[DFT-r2SCAN] a-InGaZnO (In:Ga:Zn = 1:1:4), Zn atom (bonded to 5 O; 3.81 Å from the defect) at interstitial H (charge +1; as a hydroxyl; nearest metals Zn at 2.5 Å, Zn at 2.5 Å, Zn at 2.6 Å, Zn at 2.7 Å and Ga at 3.2 Å) (remark: such values missed their lab check; a learned potential made the glass): zinc-67 quadrupolar coupling C_Q = 18.0 MHz, EFG asymmetry parameter η = 0.33
[r2SCAN with HSE06 band edges] zinc-blende CdS, interstitial B, in the growth that favours it most, with chemical potentials relative to the elements of -0.1 eV for B (remark: a lower state may be missing; not checked against measurements): formation energy in the +1 charge state with the Fermi level at the valence band maximum = 1.79 eV, formation energy in the 0 charge state with the Fermi level at the valence band maximum = 3.84 eV, formation energy in the -1 charge state with the Fermi level at the valence band maximum = 6.34 eV
[PBEsol on r2SCAN geometries] the midpoint of the slip by 1/2[1-11] on (110) in a random bcc Mo0.5Nb0.5 alloy, without segregation (remark: not checked against measurements): γ-surface energy = 1313 mJ/m²
[B2GP-PLYP-D3(BJ)//ωB97X-D3(BJ)] dissociative electron capture by gaseous ReBr3 to give ReBr2⁻ and atomic bromine (remark: not checked against measurements): 0 K thermochemical threshold energy = 0.50 eV
[DFT-r2SCAN] underdense amorphous InGaZnO4 of density 4.75 g/cm³, O atom (bonded to 2 In and 1 Ga; 2.89 Å from the defect) at an O vacancy (charge +2; the missing O was bonded to 2 In and 1 Zn; nearest metals In at 2.5 Å, Zn at 2.6 Å, In at 2.7 Å, Ga at 3.3 Å and Ga at 3.6 Å) (remark: not checked against measurements; a learned potential made the glass; the structure isn't a minimum in HSE06; includes a lasting rearrangement of the glass; without the cell's charged background, about 0.2 eV higher per unit of positive charge; with the core hole its sign may differ): ΔEB(O 1s, initial state) with respect to the pristine-film O average = 0.51 eV, initial-state contribution to the O 1s binding energy shift, referenced to the same atom with no defect present = -0.10 eV
[DFT-r2SCAN] bcc Mo(110) / 9 atomic planes of O-terminated monoclinic MoO2(010) / hcp Ru(0001) junction, listed from the bottom up, matched at 23:6:27 surface cells, strained by up to 4%, each crystal's close-packed rows turned from the last one's by 5° then 24° (remark: an idealized interface; a layer is distorted or partly rebuilt; a lower structure may exist): interlayer separation, MoO2 to upper ruthenium = 1.79 Å, minimum O–Ru separation across the MoO2/upper Ru interface = 1.98 Å, minimum Mo–Ru separation across the MoO2/upper Ru interface = 2.40 Å
[rev-vdW-DF2 on r2SCAN+rVV10 geometries] vitreous Si4O5N2, one H2 molecule, at one cell's lowest site, centred 2.76 Å from the nearest atom of the undisturbed glass, closest contact H to O 2.45 Å (remark: not checked against measurements; a learned potential made the glass): incorporation energy E_inc (free-gas reference, negative means bound) = -0.11 eV
[HSE06 on r2SCAN+rVV10 geometries] Sc in place of Al paired with O in place of N at the 180° domain wall on (10-10) in wurtzite AlN, the zigzag inversion boundary IDB*, charge +1, defect at (0.333, 0.667, 0) and (0.333, 0.667, 0.5) of the non-polar parent's cell, one defect per 93 Å² of wall, wall moving held flat (remark: not checked against measurements): pristine-wall migration barrier for the same area of wall = 3.071 eV
[RPBE on r2SCAN geometries] tetragonal AlN2Ti (space group I41/amd), Cu substitutional on Al, an ordered alloy (remark: not checked against measurements): Cu impurity formation energy, referenced to bulk Cu and bulk Al = 2.87 eV
[DFT-r2SCAN] single H2O inserted into amorphous In-Ga-Zn oxide (4:1:1 cation ratio) as an intact molecule or an OH pair, at a site beside a void where it rests at charge 0 as two hydroxyls, with O bonded to In at 2.06 Å, In at 2.18 Å, and O bonded to Zn at 1.98 Å, In at 2.10 Å, Fermi level at the conduction band minimum, against water vapour (remark: a learned potential made the glass; not checked against measurements, and a related check on crystals missed; without dispersion; one site in one model; includes a lasting rearrangement of the glass): E_form, charge state 0 = -2.03 eV
[DFT-r2SCAN] Si, Mn at a substitutional site, net spin 3 μB at charge 0 and 4 μB at charge -1 (remark: may be a broken-symmetry spin state; such values missed their lab check): luminescence band width at 0 K for capture of an electron by the defect with charge 0 = 0.07 eV
[LAK on r2SCAN geometries] a-InGaZnO (In:Ga:Zn = 5:1:3), Zn atom (bonded to 4 O; 2.91 Å from the defect) at an O vacancy holding one H (charge +1; as H on metal; the missing O was bonded to 3 In and 1 Zn; nearest metals Zn at 1.6 Å, In at 2.1 Å, In at 2.6 Å, Zn at 3.0 Å and In at 3.0 Å) (remark: such values missed their lab check; a learned potential made the glass): zinc-67 quadrupolar coupling C_Q = -19.6 MHz